At the PBEsol level, ordered Sn<sub>0.2</sub>Si<sub>0.8</sub> (R3m) (ε<sub>biax</sub> = +2.4% in the (0001) plane) shows a (0001) out-of-plane strain of -1.053 %. At the PBE0 level, rock-salt SnTe (Fm-3m) (at 1.5 GPa) (remark: doubtful: the run may have ended in a false, metastable or unconverged electronic or spin state) shows a calculated minimum direct energy gap of 0.640 eV. When SnTe (NaCl type, Fm-3m) at ambient pressure is measured, the band gap is 0.18 eV (at L). At the r2SCAN level, In<sub>3</sub>AlP<sub>3</sub>As (P3m1) shows an electron band mass of 0.10 m_e. According to GW (G0W0@PBE), ordered In<sub>0.5</sub>Sc<sub>0.5</sub>N (P3m1) has a calculated minimum direct energy gap of 1.855 eV. At the PBE+D3(BJ) level, ordered W<sub>0.5</sub>Mo<sub>0.5</sub>Se<sub>2</sub> (P-6m2) shows a density of 8.324 g/cm^3, an average nearest-neighbour interatomic distance of 2.532 Å, a length of lattice vector a of 3.279 Å, a cell length c of 12.76 Å and an avg. NN distance at the Se site (3 neighbors) of 2.532 Å. According to PET-OMat-S (machine-learned potential), Sr<sub>2</sub>VSbO<sub>6</sub> (P4/mmm) has a C44 of 79.63 GPa. At the LDA level, zinc-blende boron phosphide shows a calculated bandgap of 1.17 eV. In experiments on it, the band gap is 2.0 eV (298 K). At the MACE-MPA-0 (machine-learned potential) level, CoVAs2 (Pmn21) shows a formation energy of -0.34 eV per atom. According to LDA, a 2D sheet of GeBiSbS<sub>4</sub> (remark: doubtful) has an ionization potential of 6.41 eV. At the PBE level, ordered Cs<sub>0.5</sub>Rb<sub>0.5</sub>Cl (R-3m) shows a calculated minimum direct energy gap of 4.815 eV. According to r2SCAN, ordered Sn<sub>0.5</sub>Ge<sub>0.5</sub>N (Ima2) has a d<sub>max</sub> from Ge to its first coordination shell of 1.909 Å. According to MEAM (force field), CoAl<sub>7</sub> (Pmmm) (ε<sub>biax</sub> = +0.5% in the (001) plane) has a V/N of 15.3 Å³/atom. At the PET-MAD-S 1.6 (machine-learned potential) level, CsScI4 (Cmmm) shows a formation energy of -1.64 eV per atom. At the HSE03 level, lanthanum lutetium oxide (LaLuO<sub>3</sub>) (P3m1) (ε<sub>biax</sub> = +2% in the (0001) plane) shows a calculated bandgap of 5.00 eV. In experiments on unstrained LaLuO3 (perovskite, Pnma), the optical gap is 5.6 eV. According to HSE06, Pb<sub>2</sub>TiSnO<sub>6</sub> (Amm2) has a calculated minimum direct energy gap of 3.204 eV. According to PBE, ordered Ge<sub>0.2</sub>Si<sub>0.8</sub> (R-3m) (+1.5% uniaxial deformation along [1-100], cell otherwise fixed) has a strain energy per atom of 2.493 meV atom⁻¹ and a uniaxial stress σ (positive in tension) of 2.545 GPa.